Task: estimate the r2SCAN result for GeMnZr (space group I4/mmm, No. 139).
Answer: mass density 6.892 g/cc, mean nearest-neighbor separation 2.700 Å, lattice parameter along the a axis 3.851 Å, c 14.22 Å and ⟨dNN⟩ (Mn site, 8-fold coordination) 2.687 Å

Q: What does r2SCAN give for CdCsF₆NiRb (space group F4̄3m, No. 216) (spins alternating (001) planes)?
A: The mass density is 5.348 g/cc and the mean nearest-neighbor separation is 2.251 Å.

Task: estimate the r2SCAN result for Ti2TaOs (space group P4/mmm).
Answer: mass density 12.06 g/cc, mean nearest-neighbor separation 2.711 Å, lattice parameter along the a axis 3.081 Å, c 6.771 Å and ⟨dNN⟩ (Os site, 8-fold coordination) 2.659 Å

Task: estimate the r2SCAN result for Al₇Ni (space group I4/mmm, No. 139).
Answer: mass density 3.462 g/cc, mean nearest-neighbor separation 2.694 Å, lattice parameter along the a axis 3.918 Å, c 15.47 Å and ⟨dNN⟩ (Al site, 12-fold coordination) 2.768 Å